DFT results

## CeSe3Yb (No. 63), (011) facet, outermost layer Se, subsurface Se, Se and Ce2Yb2
r2SCAN+rVV10 results
moment within spheres of topmost atoms (Ce): 0.62 μB
moment within spheres of topmost atoms (Yb): 0.53 μB

## BaFe4O7 (No. 176), (10-11) facet, outermost layer a half-occupied layer of O, subsurface Ba (out of BaO2), 2 O (out of BaO2), Fe, Fe, O, a half-occupied layer of O and Fe
r2SCAN+U results
moment within spheres of topmost atoms (Fe): 3.54 μB

## B2GeMnO6 (No. 148), (10-14) facet, outermost layer O, subsurface O and B
r2SCAN+U results
moment within spheres of topmost atoms (Mn): 4.13 μB

## M-type GdTaO4 (C2/c), (110) surface, ending in GdO over O
r2SCAN results
moment within spheres of topmost atoms (Gd): 6.79 μB

## Cr2CuO6 (No. 2), (01-1) facet, outermost layer O, subsurface Cr
r2SCAN results
moment within spheres of topmost atoms (Cr): 0.51 μB
moment within spheres of topmost atoms (Cu): 0.40 μB

## T′-phase CuLa2O4, (001) facet, outermost layer a half-occupied layer of CuO2, subsurface La
r2SCAN results
moment within spheres of topmost atoms (Cu): 0.44 μB

## FeNbO4 (C2/m), (100) surface, ending in O over Nb
r2SCAN+U results
moment within spheres of topmost atoms (Fe): 3.75 μB

## BiTi2 (No. 139), (001) facet, outermost layer Bi, subsurface Ti
r2SCAN results
moment within spheres of topmost atoms (Ti): 1.44 μB

## NiPt3 (No. 194), (10-10) facet, outermost layer 2 Pt, subsurface NiPt
r2SCAN results
moment within spheres of topmost atoms (Ni): 1.15 μB

## Fe3O12P3Sr (No. 74), (010) facet, outermost layer a half-occupied layer of O, subsurface a half-occupied layer of SrPO2, a half-occupied layer of O and FeO2
r2SCAN+U results
moment within spheres of topmost atoms (Fe): 3.41 μB

## CuO3Sr2 (No. 71), (101) facet, outermost layer Sr, subsurface O
r2SCAN results
remark: The ionisation energy lies outside the usual range, so it may be wrong
moment within spheres of topmost atoms (Cu): 0.50 μB

## CrSe6V3 (No. 2), (03-1) facet, outermost layer CrSe6V3, subsurface CrSe6V3
r2SCAN results
moment within spheres of topmost atoms (V): 1.67 μB
moment within spheres of topmost atoms (Cr): 3.39 μB